aqueous cleavage of the Al-O bond of [Al(OH)(H2O)4-OH2]²⁺ by water, 3 further explicit waters, in pure water, water exchange by LC-ωPBE-D3(BJ)/SMD//B3LYP-D4 (remark: this method missed its lab check; continuum solvation is poor at so high a charge) -> free energy of the pre-reaction complex with respect to the isolated reactants at 25 °C -19.8 kJ mol⁻¹, Gibbs free energy of activation for Al–O bond cleavage at 25 °C relative to the separated reactants 12.9 kJ mol⁻¹, ΔGPC relative to isolated reactants (T = 25 °C) -21.3 kJ mol⁻¹
HfO2/SiO2 doped with Al on (001)-oriented Si, Si atom (bonded to 4 O at 1.57 to 1.69 Å; 1.2 Å into the amorphous SiO2 from the SiO2/HfO2 interface nearest the channel's lower face) in a stack by r2SCAN ΔSCF on HSE06 geometries (remark: atoms' shifts narrowly missed their lab check; one small model of the interface; the frozen core made Si's shifts 12% too large in test molecules; includes this model's interface dipole) -> Si 2p XPS peak shift towards higher binding energy from the average position inside the elemental silicon 3.99 eV
gas-phase reaction RhCl3 + SiH4 → RhHCl2 + SiH3Cl by ωB97M(2)//PBE0-D3(BJ) (remark: not checked against measurements; a ground state's spin is unsure) -> reaction enthalpy at 298 K -87.4 kJ mol⁻¹
B in place of one Ta atom 4.2 Å below the Si-terminated TaSi2(10-12) surface, B relaxes off the site by RPBE on rescaled rev-vdW-DF2 geometries (remark: the same calculation in rev-vdW-DF2 missed its lab check on pure metals; metastable, as the impurity lies lower away from the site) -> ΔE for host + BH3(g) → host with B in place of one Ta + 3/2 H2(g) + Ta(s) 3.84 eV
the gas-phase dissociative electron attachment e⁻ + BH2(NH2) → BH(NH2) + H⁻ by r2SCAN-D4//ωB97X-D3(BJ) (remark: not checked against measurements) -> minimum energy thermochemically required for the reaction at 0 K 3.61 eV
Ce-doped polar orthorhombic HfO2 (Pca2₁) with Ce on 6.25% of cation sites, (001) film at -1% biaxial strain, one quasi-random Hf30Ce2O64 cell, uniform polarization reversal with the polar and spacer layers swapping roles by GGA-PBEsol (remark: not checked against measurements) -> activation barrier for ferroelectric switching 66.9 meV per formula unit, energy of the switched state relative to the initial state, with the dopant sites unchanged 0.0 meV per formula unit, spontaneous polarization Ps (half the switched charge along c) 54.5 μC cm⁻²
cubic tantalum (Ta) [Im-3m, No. 229], free-standing (110) slab, 1.17 nm thick,, 5 atomic layers, with 6.5 Cl atoms/nm² adsorbed in an ordered layer on the top face by PBEsol on rescaled r2SCAN geometries (remark: this method missed its lab check on elements' work functions) -> work function Φ averaged over both faces 4.50 eV
an isolated pair of neutral Ne and Y atoms, lowest electronic state found, spin-unrestricted by scalar-relativistic CCSD(T) (remark: less sure, as one determinant describes the pair poorly; unlike r2SCAN's) -> net number of unpaired spins at a separation of 0.9 Å 1
splitting of the Ge-H bond of the SiGe model compound GeH(SiH3)2-H by the F⁻ anion in water, 3 further explicit waters, etchant at 1 mol/L, direct path with no adduct by r2SCAN-D4/SMD//B3LYP-D4 (remark: this method missed its lab check) -> free energy of the pre-reaction complex with respect to the isolated reactants at 25 °C 35.6 kJ mol⁻¹, Gibbs energy of activation Δ‡G from separated reactants (germanium–oxygen bond formation, germanium–hydrogen bond cleavage and hydrogen transfer, T = 25 °C) 179.8 kJ mol⁻¹, ΔGPC relative to isolated reactants (T = 25 °C) 54.9 kJ mol⁻¹
non-crystalline Ta2O5 with 4.7 surface OH groups per square nanometer, HfCl4 adsorbed on a full inhibitor layer of butanethiol (bound by BuSH + OH* → C4H9S* + H2O; 3.1 per nm²), less one molecule per cell,, 1.27 nm² cell by HSE06-D3(BJ)//r2SCAN+rVV10 (remark: not checked against measurements; includes a rearrangement of the surface; one patch of a glass that a learned potential made; the slab has a lower form) -> molecular E_ads, negative for exothermic adsorption -2.05 eV
the reaction SiBr2I* → SiBrI* + Br* on Si-terminated TiSi(210) (axes b < c < a) by r2SCAN+rVV10//rev-vdW-DF2 (remark: not checked against measurements) -> reaction energy with each species adsorbed separately -0.19 eV
an adlayer of chd on Ir(111), 1.61 nm² cell, chd: 1,3-cyclohexadiene by rev-vdW-DF2 (remark: not checked against measurements) -> average chemisorption or physisorption energy per adsorbate at 0.6 per nm², negative if bound -2.58 eV, average chemisorption or physisorption energy per adsorbate at 1.2 per nm², negative if bound -2.50 eV, average chemisorption or physisorption energy per adsorbate at 1.9 per nm², negative if bound -2.43 eV, average chemisorption or physisorption energy per adsorbate at 2.5 per nm², negative if bound -2.37 eV